DFT results

Within PBEsol on rescaled r2SCAN geometries, a pair of substitutional Ru and S atoms on the Cu sublattice of copper (Cu) in Fm-3m (108-site supercell, pair separation 3.80 Å, lattice-site separation 3.57 Å, 4 common host neighbors) (remark: the same calculation in r2SCAN missed its lab check on indium's pairs in Cu and Ag) is found to have a binding energy (positive if they attract) of -0.073 eV.